Simulation summary

At the DFT (r2SCAN) level, cubic HfNiRuSc (space group F-43m) shows a volume per atom of 16.2 Å^3/atom.

According to r²SCAN+U, rhombohedral Al$_{2}$GeNiO$_{6}$ (space group R3) has a maximum local spin magnetic moment μ$_{spin}$ within a sphere of 1.68 μ_B.

According to DFT (r2SCAN), tetragonal Ag$_{4}$AlLi$_{4}$ (space group I4/mmm) has a DOS at E$_{F}$ of 0.32 per eV per atom.

At the DFT (r2SCAN) level, Cu2Au5In (space group I4/mmm) shows a volume per atom of 16.6 Å^3/atom.

At the DFT (r2SCAN) level, La2RhPd3Al4 (space group P-4m2) shows a Pd–Al nearest-neighbor distance of 2.50 Å, a Rh–Al nearest-neighbor distance of 2.50 Å and a La–Pd nearest-neighbor distance of 3.32 Å.

According to hybrid DFT (HSE06), monoclinic Ag$_{2}$Br$_{8}$Pd (space group C2/m) has a calculated lowest direct bandgap of 1.46 eV and a bandgap calculated with spin–orbit coupling (SOC) of 1.27 eV.

At the DFT (r2SCAN) level, hexagonal AsBiHfZr (space group P6$_{3}$mc) shows an interband imaginary permittivity ε″ at 0.5 eV of 57, an interband imaginary permittivity ε″ at 0.75 eV of 41, an interband imaginary permittivity ε″ at 1 eV of 33, an interband imaginary permittivity ε″ at 1.25 eV of 28, an interband imaginary permittivity ε″ at 1.5 eV of 20 and an interband imaginary permittivity ε″ at 2 eV of 17.

According to r²SCAN+rVV10, triclinic S$_{12}$Sn$_{5}$Tl$_{4}$ (space group P-1) has a VB1–VB2 splitting of 0.06 eV.